Simulation summary

TiNbMo5 in Fmm2, orthorhombic, -0.5% strain applied along the [010] axis / r²SCAN / maximum first-shell bond length around titanium: 3.292 Å / strain averaged over the two transverse directions: 0.167 %
RbTlSc2Se4 in P-6m2, hexagonal / rSCAN / calculated smallest direct gap: 2.007 eV
Te in Pm-3m, cubic, pressure: 1.5 GPa / r²SCAN / bulk modulus B0: 62 GPa; vs experiment: Te (trigonal, P3121) at ambient pressure: bulk modulus 22 GPa
HfTaPt2S8 in P2/m / rev-vdW-DF2 / mean distance between the tantalum site and the 6 closest atoms: 2.481 Å
NbPdSi in Pnma, orthorhombic, +2% (001) biaxial strain / HSE12 / calculated energy gap: 0.0 eV
SbIn3S6 in P21/m / vdW-DF-cx (remark: doubtful: it includes the strain energy of another functional's geometry) / E_f: -0.6 eV/atom
hexagonal La2O3 in P-3m1, +1% uniaxial strain along [11-20] / WC (remark: doubtful) / me*: 1.33 m_0
B2 BaO / revTPSS / mean atomic volume: 18 Å³ per atom